DFT results

AlInAsSb (space group P3m1, no. 156) was studied in B3LYP, where its calculated direct gap Eg,dir equals 0.825 eV. Within r²SCAN, HfSiSe (space group P4/nmm) (-1% biaxial strain in the (001) plane) is found to have a calculated direct gap Eg,dir of 0.401 eV.